Calculated properties

At the MACE-MPA-0 (machine-learned potential) level, Li2TaBiN4 (space group C2/m) shows a volume per atom of 11.9 Å^3/atom.